DFT results

Compound  Space group  System  Functional  Remark  Result
zinc-blende InP  F-43m  Mg on In's site next to a vacancy of P, charge 0, atom: P with 1 Mg at 2.45 Å and 3 In at 2.54 to 2.55 Å, 2.5 Å from the defect  HSE06 ΔSCF on r2SCAN geometries  such values missed their lab check, which had only other elements; one k-point can split like atoms by about 0.3 eV  P 2p core-electron binding energy shift (ΔCEBE) relative to the pristine lattice -0.36 eV
ZrSiO4  I41/amd  P on Si's site next to P on Si's site, charge 0, atom: P with 4 O at 1.53 to 1.55 Å, part of the defect  HSE06 ΔSCF on r2SCAN geometries  such values missed their lab check, which had only other elements  P 2p XPS chemical shift vs. P on the Si site (q = +1) -0.28 eV